compound	space group	system	theory	result	expt.
B$_{2}$Co$_{2}$Nb	#36	-	r²SCAN	unit-cell parameter a 3.201 angstrom; b 9.509 angstrom; lattice parameter c 6.308 angstrom; ρ 8.038 g/cm³; ⟨d$_{NN}$⟩ 2.046 angstrom; minimum interatomic distance 1.841 angstrom	-
Nb$_{2}$S$_{5}$Te$_{3}$W$_{2}$	#6	-	rVV10	unit-cell parameter a 5.945 angstrom; b 3.428 angstrom; lattice parameter c 13.19 angstrom	-
C$_{2}$MnRuY	#119	-	GGA-PBEsol	unit-cell parameter a 3.619 angstrom; lattice parameter c 9.487 angstrom	-
Sc2VAlO6	R3	N substituting for O (site 2 of 2), 4.17% N	HSE	unit-cell parameter a 5.127 angstrom; lattice parameter c 13.59 angstrom; ⟨d$_{NN}$⟩ (dopant site, 4-fold coordination) 2.044 angstrom; atomic volume change ΔΩ/Ω$_{0}$ -0.071 %	-
KGdS2	R-3m	-	GGA-PBEsol	unit-cell parameter a 4.041 angstrom; lattice parameter c 21.72 angstrom	a = 4.075, c = 21.89 Å (α-NaFeO2 type, X-ray diffraction)
Al$_{2}$Co$_{2}$IrMn$_{2}$Pt	#115	Cu$_{Ir}$, 1 out of 4	GGA-PBEsol	unit-cell parameter a 4.145 angstrom; lattice parameter c 5.849 angstrom; ⟨d$_{NN}$⟩ (dopant site, 8-fold coordination) 2.482 angstrom; atomic volume change ΔΩ/Ω$_{0}$ -0.713 %	-
Hf$_{3}$Se$_{5}$Te$_{3}$Zr	#8	P$_{Se}$ (site 5 of 5), x_P = 20%	rVV10	unit-cell parameter a 26.30 angstrom; b 3.827 angstrom; lattice parameter c 6.696 angstrom; ⟨d$_{NN}$⟩ (dopant site, 3-fold coordination) 2.557 angstrom; atomic volume change ΔΩ/Ω$_{0}$ -3.132 %	-
Sb2Bi2Se3Te3	Cm	-	r²SCAN+D3(BJ)	unit-cell parameter a 7.292 angstrom; b 4.210 angstrom; lattice parameter c 20.25 angstrom; ρ 6.894 g/cm³; ⟨d$_{NN}$⟩ 2.973 angstrom; average distance between Bi and its 6 nearest neighbours 3.008 angstrom	-
Bi$_{2}$In$_{2}$Sb$_{2}$Te$_{9}$	#12	-	r²SCAN+D3(BJ)	unit-cell parameter a 22.35 angstrom; b 4.309 angstrom; lattice parameter c 10.57 angstrom; ρ 6.819 g/cm³; ⟨d$_{NN}$⟩ 2.981 angstrom; β (conventional cell) 102.5 degrees	-
Pd2AgS3	P-3m1	Se substituting for S, 1 in 18	r²SCAN	unit-cell parameter a 7.050 angstrom; lattice parameter c 5.175 angstrom; ⟨d$_{NN}$⟩ (dopant site, 4-fold coordination) 2.553 angstrom; atomic volume change ΔΩ/Ω$_{0}$ 0.620 %	-
Al$_{4}$AsGa$_{2}$Sb$_{5}$	#5	Ge$_{Sb}$ (site 2 of 5), 1 out of 15	r²SCAN	unit-cell parameter a 6.062 angstrom; b 18.16 angstrom; lattice parameter c 6.061 angstrom; ⟨d$_{NN}$⟩ (dopant site, 4-fold coordination) 2.487 angstrom; atomic volume change ΔΩ/Ω$_{0}$ -1.157 %	-
Nb$_{3}$Rh	#225	-	r²SCAN	unit-cell parameter a 6.442 angstrom; ρ 9.481 g/cm³; ⟨d$_{NN}$⟩ 2.790 angstrom; minimum interatomic distance 2.790 angstrom	-
Hf2Cu2SnSiP2	P-4m2	-	r²SCAN	unit-cell parameter a 3.677 angstrom; lattice parameter c 9.478 angstrom; ρ 8.977 g/cm³; ⟨d$_{NN}$⟩ 2.551 angstrom; average distance between P and its 8 nearest neighbours 2.587 angstrom	-
chalcopyrite CuInSe$_{2}$	#122	Sb$_{In}$, x_Sb = 25%	r²SCAN	unit-cell parameter a 5.859 angstrom; lattice parameter c 11.74 angstrom; ⟨d$_{NN}$⟩ (dopant site, 4-fold coordination) 2.782 angstrom; atomic volume change ΔΩ/Ω$_{0}$ 2.520 %	-
Be2Zn4SeTe5	Cm	-	r²SCAN	unit-cell parameter a 15.50 angstrom; b 4.150 angstrom; lattice parameter c 9.932 angstrom	-
S$_{8}$VZr$_{3}$	#166	-	r²SCAN+D3(BJ)	unit-cell parameter a 7.175 angstrom; lattice parameter c 17.81 angstrom; ρ 3.646 g/cm³; ⟨d$_{NN}$⟩ 2.472 angstrom; average interlayer distance d 5.935 angstrom	-